Calculated properties

rhombohedral molybdenum chromium silicide Mo3Cr3Si2 (R32), +1.5% uniaxial strain along [0001] | PBEsol | electronic DOS in a window of about ±0.2 eV centered on the Fermi energy: 0.647 states/eV per atom | total energy per atom referenced to zero strain: 2.866 meV/atom | axial stress under uniaxial loading (tensile positive): 4.958 GPa
MgTiH3 (Cmcm) | LDA | electronic DOS in a window of about ±0.2 eV centered on the Fermi energy: 0.342 states/eV per atom
tetragonal potassium iron titanium oxide KFeTi2O6 (P4/mmm) | optB88-vdW | electronic DOS in a window of about ±0.2 eV centered on the Fermi energy: 0.199 states/eV per atom | degree of spin polarisation around EF: -91.36 % | largest local magnetic moment (spin contribution): 3.778 Bohr magnetons
orthorhombic intermetallic CoPtNi2 (Pmmm) | LDA | electronic DOS in a window of about ±0.2 eV centered on the Fermi energy: 1.255 states/eV per atom | average Fermi velocity: 2.555 10⁵ m/s | degree of spin polarisation around EF: -62.18 % | largest local magnetic moment (spin contribution): 1.733 Bohr magnetons
Co2Cu3 (R-3m) | PBE | electronic DOS in a window of about ±0.2 eV centered on the Fermi energy: 0.861 states/eV per atom | degree of spin polarisation around EF: -60.85 % | largest local magnetic moment (spin contribution): 1.664 Bohr magnetons
SrPbCuO3 (Imm2), at 10 GPa | LDA | electronic DOS in a window of about ±0.2 eV centered on the Fermi energy: 0.124 states/eV per atom
cubic intermetallic LaMg2 (Fd-3m), on the lattice of LaAl2 | r²SCAN | electronic DOS in a window of about ±0.2 eV centered on the Fermi energy: 0.568 states/eV per atom
Zr2NbN3 (I4/mmm) | PBEsol | electronic DOS in a window of about ±0.2 eV centered on the Fermi energy: 0.403 states/eV per atom
cubic intermetallic LiMgPdAu (F-43m) | r²SCAN | electronic DOS in a window of about ±0.2 eV centered on the Fermi energy: 0.313 states/eV per atom | average Fermi velocity: 8.833 10⁵ m/s
tetragonal zirconium tungsten nitride ZrWN (P4/nmm) | PBEsol | electronic DOS in a window of about ±0.2 eV centered on the Fermi energy: 0.878 states/eV per atom | direction-averaged Drude plasma frequency: 4.085 eV | ħω_p,ab: 4.480 eV | intraband plasma energy for polarisation parallel to the c axis: 3.149 eV | orientation-averaged ρλ product: 9.930 10⁻¹⁶ Ω m² | product of resistivity and electron mean free path in the ab plane: 8.591 10⁻¹⁶ Ω m²
cubic intermetallic BaNbPt4 (F-43m), on the lattice of BaZrPt4 | PBE | electronic DOS in a window of about ±0.2 eV centered on the Fermi energy: 1.213 states/eV per atom
indium antimonide (InSb), 2D sheet | PBEsol (remark: doubtful) | electronic DOS in a window of about ±0.2 eV centered on the Fermi energy: 0.297 states/eV per atom
trigonal intermetallic Ag7In3 (P3m1), +1.6% uniaxial strain along [0001] | LDA (VWN) | electronic DOS in a window of about ±0.2 eV centered on the Fermi energy: 0.342 states/eV per atom
tetragonal cesium cerium oxide CsCeO2 (P4/mmm) | rSCAN (remark: doubtful) | electronic DOS in a window of about ±0.2 eV centered on the Fermi energy: 0.382 states/eV per atom | degree of spin polarisation around EF: 74.41 %
cubic intermetallic LaGa6 (Pm-3m) | r2SCAN+rVV10 (remark: doubtful: the average over energy may be far from the value at the Fermi level itself, and can even change the other way) | electronic DOS in a window of about ±0.2 eV centered on the Fermi energy: 2.570 states/eV per atom
tetragonal intermetallic RhCuCd4 (I422), on the lattice of RhAuCd4 | PBE (remark: doubtful: the k-mesh, or the interpolation on it, may be too coarse) | electronic DOS in a window of about ±0.2 eV centered on the Fermi energy: 0.169 states/eV per atom
tetragonal Sn2NCl (P-4m2) | LDA | electronic DOS in a window of about ±0.2 eV centered on the Fermi energy: 0.305 states/eV per atom | average Fermi velocity: 4.147 10⁵ m/s
trigonal NbWS2Te2 (P3m1), -0.5% uniaxial strain along [1-100] | PBE+D3(BJ) | electronic DOS in a window of about ±0.2 eV centered on the Fermi energy: 0.645 states/eV per atom | total energy per atom referenced to zero strain: 0.244 meV/atom | axial stress under uniaxial loading (tensile positive): -0.718 GPa
BaPd2Ge2 (I4/mmm), at 8 GPa | revTPSS | electronic DOS in a window of about ±0.2 eV centered on the Fermi energy: 0.738 states/eV per atom
cubic intermetallic TiNi4Al (F-43m), -2.4% biaxial strain in the (001) plane | PBEsol | electronic DOS in a window of about ±0.2 eV centered on the Fermi energy: 0.844 states/eV per atom | total energy per atom referenced to zero strain: 13.21 meV/atom | mean in-plane stress σ∥ (positive = tensile): -7.261 GPa
orthorhombic titanium hafnium niobium silicide TiHf2NbSi4 (Pmmm) | LDA (VWN) | electronic DOS in a window of about ±0.2 eV centered on the Fermi energy: 0.512 states/eV per atom
rhombohedral manganese tin selenide MnSnSe3 (R3) | PBEsol | electronic DOS in a window of about ±0.2 eV centered on the Fermi energy: 0.418 states/eV per atom | degree of spin polarisation around EF: 12.95 % | largest local magnetic moment (spin contribution): 3.890 Bohr magnetons
Nb3Sb (Pm-3n), -3.6% biaxial strain in the (001) plane | PBE (remark: doubtful) | electronic DOS in a window of about ±0.2 eV centered on the Fermi energy: 0.485 states/eV per atom
tetragonal intermetallic WNbCo6 (P4/mmm) | PBEsol | electronic DOS in a window of about ±0.2 eV centered on the Fermi energy: 0.964 states/eV per atom
monoclinic intermetallic NbW2Mo2 (Cm), +3.6% biaxial strain in the (001) plane | r²SCAN | electronic DOS in a window of about ±0.2 eV centered on the Fermi energy: 0.445 states/eV per atom | total energy per atom referenced to zero strain: 50.87 meV/atom | mean in-plane stress σ∥ (positive = tensile): 14.04 GPa
orthorhombic intermetallic PtSn4 (Ccce) | AM05 | electronic DOS in a window of about ±0.2 eV centered on the Fermi energy: 0.347 states/eV per atom
Pd2Co3 (R-3m), +1.6% biaxial strain in the (001) plane | LDA | electronic DOS in a window of about ±0.2 eV centered on the Fermi energy: 1.064 states/eV per atom | degree of spin polarisation around EF: -69.69 % | largest local magnetic moment (spin contribution): 1.876 Bohr magnetons
rhombohedral ordered Si0.5Ge0.3Sn0.2 (R3m) | PBE | electronic DOS in a window of about ±0.2 eV centered on the Fermi energy: 0.074 states/eV per atom
bcc molybdenum, +0.8% biaxial strain in the (001) plane | PBE | electronic DOS in a window of about ±0.2 eV centered on the Fermi energy: 0.629 states/eV per atom | average Fermi velocity: 7.758 10⁵ m/s | total energy per atom referenced to zero strain: 3.250 meV/atom | mean in-plane stress σ∥ (positive = tensile): 4.140 GPa
niobium tungsten sulfide NbWS4, 2D sheet | r²SCAN | electronic DOS in a window of about ±0.2 eV centered on the Fermi energy: 0.391 states/eV per atom
alpha-tungsten | PW91 | electronic DOS in a window of about ±0.2 eV centered on the Fermi energy: 0.466 states/eV per atom | average Fermi velocity: 7.967 10⁵ m/s | G_VRH: 143.1 GPa | Young's modulus (Voigt–Reuss–Hill average): 370.7 GPa | C11: 505.3 GPa | C12: 200.5 GPa; vs experiment: shear modulus = 151.4 GPa (single crystal), Young's modulus = 406 GPa, C11 = 501 GPa (bcc), C12 = 204.53 GPa (bcc, single crystal, 300 K)
orthorhombic arsenic (As) (Cmce) | LDA | electronic DOS in a window of about ±0.2 eV centered on the Fermi energy: 0.092 states/eV per atom | G_VRH: 19.95 GPa | Young's modulus (Voigt–Reuss–Hill average): 51.39 GPa | Poisson's ratio (Hill): 0.288; vs experiment: As (R-3m): Young's modulus = 75.8 GPa